First-principles data

When Ir substituting for Pt in PtMn (P4/mmm) (1 in 16) is calculated with MS0, the net magnetic moment of the simulation cell (spin only) is 0.000 μ_B.
When Sr4TeSeH4 (P2/m, No. 10) is calculated with PET-OMat-S (machine-learned potential), the cell volume per atom is 21.8 Å³/atom.
When ScRu3Sn2 (P-3m1) is calculated with MACE-MPA-0 (machine-learned potential), the lowest Γ-point phonon frequency excluding acoustic modes (imaginary reported as negative) is 82.04 cm-1.
We ran GGA-PBEsol on Se substituting for P in KMoPO5Cl (P4/nmm) (1 in 4) (remark: doubtful: the result may have an error that comes from the set-up or the analysis) and found that its largest atomic spin magnetic moment is 0.457 μ_B.
When the InCuRhNb(110) surface (F-43m, No. 216) (d_slab = 6.7 Å) is calculated with r²SCAN, the E_surf is 1.76 J m-2.
When substitutional Fe on the Rh site in Rh6B2Sn3Bi2 (P-62m, No. 189) (1 out of 12) is calculated with GGA-PBEsol, the density of electronic states g(E) within roughly 0.4 eV on either side of the Fermi level is 0.438 states/eV per atom.
We ran HSE06 on Ga2Y8InMg5 (Cmmm, No. 65) (small pair separation) and found that its density of electronic states g(E) within roughly 0.4 eV on either side of the Fermi level is 0.613 states/eV per atom.
We ran r²SCAN on a freestanding sheet of VMg2I6 (P-31m, No. 162) (number of layers: 2) and found that its net magnetic moment μ is 0.33 μ_B/atom.